{"formula": "substrate-free brookite-type TiO2 film ((001) orientation, 5 cation layers)", "case": "indices based on a 9.2 × 5.4 × 5.1 Å unit cell, bare surfaces", "xc": "r²SCAN+rVV10", "remark": "not checked against measurements", "mid-film cation–anion polar displacement (in-plane magnitude) [Å]": 0.053, "absolute out-of-plane polar displacement of the cations with respect to the anions at mid-film [Å]": 0.000}
{"formula": "Pbcn ZrO2 (100) slab in vacuum (6 cation layers)", "case": "hkl in the 5.0 × 5.6 × 5.2 Å cell setting, 1 H2O/29 Å² adsorbed on each face", "xc": "r²SCAN+rVV10", "remark": "not checked against measurements; the Pbcn crystal isn't quite a minimum", "mid-film cation–anion polar displacement (in-plane magnitude) [Å]": 0.169, "absolute out-of-plane polar displacement of the cations with respect to the anions at mid-film [Å]": 0.000}
{"formula": "substrate-free HfO2 film 6 cation layers thick, cut parallel to the (010) plane of the monoclinic P21/c crystal", "case": "ε_∥ = -3% (biaxial), no surface passivation", "xc": "r²SCAN+rVV10", "remark": "not checked against measurements", "mid-film cation–anion polar displacement (in-plane magnitude) [Å]": 0.025, "absolute out-of-plane polar displacement of the cations with respect to the anions at mid-film [Å]": 0.000}
{"formula": "unsupported 5-cation-layer Hf0.5Zr0.5O2 (101) slab cleaved from the tetragonal P42/nmc phase", "case": "orientation referred to a 3.6 Å × 3.6 Å × 5.2 Å cell, cation planes alternately Hf and Zr, 4 surface O replaced 1:1 with NH per 45 Å² on each face", "xc": "r²SCAN+rVV10", "remark": "not checked against measurements", "mid-film cation–anion polar displacement (in-plane magnitude) [Å]": 0.036, "absolute out-of-plane polar displacement of the cations with respect to the anions at mid-film [Å]": 0.002}